DFT results

At the r2SCAN level, AlCo4Fe in P3m1, no. 156 shows a crystal density of 7.76 g cm⁻³, an energy relative to competing phases of 37 meV per atom, an E_coh of 4.75 eV atom⁻¹ and a N(EF) of 0.63 per eV per atom.
According to r²SCAN+U, Fe6O15Ti4 in P-1, no. 2 has a crystal density of 4.83 g cm⁻³ and an energy relative to competing phases of 5 meV per atom.
At the r2SCAN level, Al3C5Hf3 in P6_3/mmc, no. 194 shows a crystal density of 8.60 g cm⁻³, an energy relative to competing phases of -4 meV per atom, an E_coh of 6.89 eV atom⁻¹ and a N(EF) of 0.07 per eV per atom.
According to r2SCAN, CuHfSn in P6_3mc, no. 186 has a crystal density of 10.91 g cm⁻³, an energy relative to competing phases of -13 meV per atom, an E_coh of 4.81 eV atom⁻¹ and a N(EF) of 0.33 per eV per atom.
At the r2SCAN level, CSi3Ti5 in P6_3/mcm, no. 193 shows a crystal density of 4.50 g cm⁻³, an energy relative to competing phases of -9 meV per atom, an E_coh of 5.88 eV atom⁻¹ and a N(EF) of 0.57 per eV per atom.
According to r2SCAN, CaCuLi3N2 in Imma, no. 74 has a crystal density of 2.84 g cm⁻³, an energy relative to competing phases of 28 meV per atom and an E_coh of 3.44 eV atom⁻¹.
At the r2SCAN level, Au2O3 in Fdd2, no. 43 shows a crystal density of 11.08 g cm⁻³, an energy relative to competing phases of -46 meV per atom and an E_coh of 3.22 eV atom⁻¹. Experimentally, it has a density of 11.33 g/cm³.
According to r2SCAN, Lu6Ni2Sn in Immm, no. 71 has a crystal density of 10.10 g cm⁻³, an energy relative to competing phases of 21 meV per atom, an E_coh of 4.68 eV atom⁻¹ and a N(EF) of 0.67 per eV per atom.
At the r²SCAN+rVV10 level, CuH4O4P2 in Pbca, no. 61 shows a crystal density of 2.84 g cm⁻³, an energy relative to competing phases of 176 meV per atom and an E_coh of 3.95 eV atom⁻¹.
According to r²SCAN+U+rVV10, Cu3(SeO3)2F2 in C2/m has a crystal density of 4.72 g cm⁻³ and an energy relative to competing phases of 68 meV per atom.
According to r2SCAN, AlK2NaP2 in Ibam, no. 72 has a crystal density of 2.09 g cm⁻³, an energy relative to competing phases of -62 meV per atom and an E_coh of 2.90 eV atom⁻¹. When AlK2NaP2 (phase not stated) is measured, the density is 2.1 g/cm³ (orthorhombic, X-ray density).
According to r2SCAN, RbTe2Y in P6_3/mmc, no. 194 has a crystal density of 4.74 g cm⁻³, an energy relative to competing phases of -127 meV per atom and an E_coh of 4.01 eV atom⁻¹.
At the r²SCAN+rVV10 level, Ba2NiZn in R3m shows a crystal density of 4.78 g cm⁻³, an energy relative to competing phases of 43 meV per atom, an E_coh of 2.85 eV atom⁻¹ and a N(EF) of 0.62 per eV per atom.
According to r2SCAN, LiRu2W in Fm-3m, no. 225 has a crystal density of 12.07 g cm⁻³, an energy relative to competing phases of -22 meV per atom, an E_coh of 5.59 eV atom⁻¹ and a N(EF) of 0.67 per eV per atom.
At the r2SCAN level, AgHg2GaS4 in I-42m shows a crystal density of 6.19 g cm⁻³, an energy relative to competing phases of 18 meV per atom and an E_coh of 2.73 eV atom⁻¹.
At the r²SCAN+U level, FeGeLiO4 in R3, no. 146 shows a crystal density of 3.69 g cm⁻³ and an energy relative to competing phases of 22 meV per atom.
At the r2SCAN level, beta-HNiZr in Cmcm, no. 63 shows a crystal density of 7.30 g cm⁻³, an energy relative to competing phases of 82 meV per atom, an E_coh of 4.68 eV atom⁻¹ and a N(EF) of 0.47 per eV per atom.
At the r2SCAN level, ZnMnS2 in P3m1 shows a crystal density of 3.73 g cm⁻³, an energy relative to competing phases of 17 meV per atom and an E_coh of 3.68 eV atom⁻¹.
According to r2SCAN, Ba8H2OSb4 in I4/mmm, no. 139 has a crystal density of 5.16 g cm⁻³, an energy relative to competing phases of 6 meV per atom and an E_coh of 3.68 eV atom⁻¹.
At the r2SCAN level, InSb shows a crystal density of 5.58 g cm⁻³, an energy relative to competing phases of -233 meV per atom, an E_coh of 2.72 eV atom⁻¹ and a N(EF) of 0.00 per eV per atom. Measurements on it find a density of 5.78 g/cm³ (cubic) and a cohesive energy of 2.8 eV per atom (zincblende).
According to r2SCAN, Rb2S3Si in C2/m, no. 12 has a crystal density of 2.72 g cm⁻³, an energy relative to competing phases of -40 meV per atom and an E_coh of 3.82 eV atom⁻¹.
At the r2SCAN level, C49 Si2Ti shows a crystal density of 4.07 g cm⁻³, an energy relative to competing phases of -16 meV per atom, an E_coh of 5.22 eV atom⁻¹ and a N(EF) of 0.24 per eV per atom. In the lab, Si2Ti (Cmcm) shows a density of 3.9 g/cm³ (C49).
At the r2SCAN level, θ-Al2O3 in C2/m shows a crystal density of 3.62 g cm⁻³ and an E_coh of 6.43 eV atom⁻¹. In the lab, it shows a density of 3.56 g/cm³ (θ, 293 K). In the lab, Al2O3 (phase not stated) shows a cohesive energy of 6.386 eV per atom (heats of formation).
According to r2SCAN, Hf5N5Zr in C2/m, no. 12 has a crystal density of 12.53 g cm⁻³, an energy relative to competing phases of 49 meV per atom, an E_coh of 7.33 eV atom⁻¹ and a N(EF) of 0.30 per eV per atom.